Task: estimate the PBEsol+D3(BJ) result for zinc mercury sulfide (ZnHgS₂) in Pmn2₁.
Answer: ΔH_f -0.5 eV/atom